Task: estimate the HSE06 result for a gallium atom occupying a titanium lattice site in rhombohedral BaTiO₃.
Answer: off-center distance of the Ga dopant, charge state +1 0.37 Å